Simulation summary

According to r2SCAN, silver palladium fluoride (Ag2PdF8) (P21/c) has a volume per atom of 12.7 A^3/atom.
According to r2SCAN+rVV10, BaSbTe2F (P4/nmm) has a volume per atom of 30.3 A^3/atom.
According to r2SCAN, ZrTa2Ga4 (I4/mmm) has a volume per atom of 16.9 A^3/atom.
According to r2SCAN+rVV10, Nb3SeI3Br4 (P3m1) has a volume per atom of 28.3 A^3/atom.
At the r2SCAN level, Hf3NiAu2Zn3 (P-62m) shows a volume per atom of 16.9 A^3/atom.
At the r2SCAN+rVV10 level, BaAg2SiSe2S2 (C2) shows a volume per atom of 24.2 A^3/atom.
According to r2SCAN, intermetallic Ni2ZnGa (Fm-3m) has a volume per atom of 11.7 A^3/atom.
At the r2SCAN+U+rVV10 level, K2NiI2Br2 (Fmmm) shows a volume per atom of 35.7 A^3/atom.
According to r2SCAN+rVV10, cubic perovskite RbSrCl3 has a volume per atom of 35.2 A^3/atom.
At the r2SCAN level, intermetallic WMo6Cr (P4/mmm) shows a volume per atom of 15.2 A^3/atom.
At the r2SCAN level, LiHfPtIn (F-43m) shows a volume per atom of 16.9 A^3/atom.
At the r2SCAN+rVV10 level, lanthanum yttrium phosphide (La4YP5) (I4/m) shows a volume per atom of 26.7 A^3/atom.